DFT results

formula & symmetry & system & functional & remark & result \\
\hline
VN2S6 & R3, rhombohedral & +2.25% biaxial strain in the (0001) plane, other dimensions held & PBEsol+DMFT & - & calculated band gap 0.00 eV \\
Nb3B4 & Immm, orthorhombic & +3% shear strain between [010] and [001] & PBEsol & - & lowest optical phonon at the zone centre (negative if imaginary) 199.7 cm⁻¹ \\
CdZn2Se3 & Imm2 & - & r2SCAN & - & longest distance from Se to its first shell of neighbours 2.651 Å \\
Ge3TiO8 & Pmmm & on the lattice of Ge3SiO8 & HSE06 & - & calculated band gap 3.32 eV \\
ScAgSn & P-6m2, hexagonal & - & PBEsol & - & density of states within about 0.2 eV of the Fermi level 0.561 states/eV per atom; mean Fermi velocity 4.691 10⁵ m/s; Drude plasma energy (mean over directions) 4.148 eV; Drude plasma energy (in the basal plane) 3.606 eV; Drude plasma energy (along c) 5.060 eV; resistivity times mean free path, ρλ (mean over directions) 15.06 10⁻¹⁶ Ω m² \\
BaSrCo2Ga2Sn4 & Amm2, orthorhombic & on the lattice of BaSrPt2Ga2Sn4 & PET-OMat-S (machine-learned potential) & - & lowest optical phonon at the zone centre (negative if imaginary) 46.74 cm⁻¹ \\
MgPdTe & F-43m, cubic & - & PET-OMat-S (machine-learned potential) & without LO-TO splitting & top optical phonon 186 cm-1 \\
InAl3Sb4 & Cm & - & HSE06 & - & energy of formation -0.27 eV/atom \\
Co2PdSn4 & R-3m, rhombohedral & +1.5% biaxial strain in the (0001) plane & PBEsol & - & density of states within about 0.2 eV of the Fermi level 0.641 states/eV per atom; energy relative to the unstrained cell 4.776 meV/atom; mean in-plane stress, positive in tension 2.658 GPa \\
La2Ni3Ge & P-6m2, hexagonal & +0.5% biaxial strain in the (0001) plane & r2SCAN & without LO-TO splitting & top optical phonon 233 cm-1 \\
Au4SnPbSb4 & C2/m, monoclinic & - & PET-OMAD-S (machine-learned potential) & - & shear modulus (Hill average) 15.41 GPa; Young's modulus (Hill average) 43.26 GPa; highest zone-centre vibration of the computed cell 132.4 cm⁻¹; energy of mixing from Au2SnSb2 and Au2PbSb2 in the R-3m structure 0.001 meV/atom; Poisson's ratio (Hill average) 0.404; longitudinal speed of sound in a polycrystal 2.933 km/s \\
NiPtPd8Bi2 & C2/m, monoclinic & - & BEEF-vdW & - & energy of formation -0.15 eV/atom \\
chalcostibite CuSbS2 & Pnma, orthorhombic & +3.6% uniaxial strain along [100] & r²SCAN+D3(BJ) & - & energy relative to the unstrained cell 8.229 meV/atom; uniaxial stress, positive in tension 3.534 GPa \\
OsGaTl & I4mm & - & r2SCAN & - & volume 17.9 Å³/atom \\
AgInTe2O8 & C2/m, monoclinic & - & SevenNet-0 (machine-learned potential) & - & bulk modulus 24 GPa \\
SnGeSeTe & P2_1/m, monoclinic & -1% uniaxial strain along [010] & HSE06 & doubtful: the step to a band edge, which was taken from another method's bands, may not hold here & calculated band gap 0.69 eV \\